First-principles data

[GGA-PBEsol] C1 Mg3 Te1 [Pm3̄m, No. 221], (001) plane strained biaxially by +1.6%: calculated band gap = 0.6 eV
[GGA-PBEsol] S4 Sn3 Te4 Ti1 [R3m, No. 160]: volume = 28 Å³ per atom
[PBEsol+D3] LiZnN [F-43m]: shear modulus (Hill average) = 80.85 GPa, Young's modulus (Hill average) = 192.8 GPa, elastic constant C11 = 262.1 GPa, elastic constant C12 = 25.82 GPa, elastic constant C44 = 62.46 GPa
[r²SCAN+SOC] Ge2 Sc2 Te5 [P3̄m1, No. 164]: calculated smallest direct gap = 0.597 eV
[GGA-PBE] Ag3 Al1 Cu3 Sn1 [Pm, No. 6]: formation energy = 0.0 eV per atom
[GGA-PBEsol] Co1 Si1 V1 [P6̄2m, No. 189], at the lattice parameters of TiCoSi: density of states within about 0.2 eV of the Fermi level = 1.072 states/eV per atom, spin polarisation near the Fermi level = 28.96 %, largest spin moment on one atom = 0.500 μB
[r²SCAN+rVV10] Hf4 S5 Se1 Te2 [P3m1, No. 156]: density of states within about 0.4 eV of the Fermi level = 0.314 states/eV per atom
[WC] Hf2 S6 Sn1, 2D slab: mean electron effective mass = 0.44 electron masses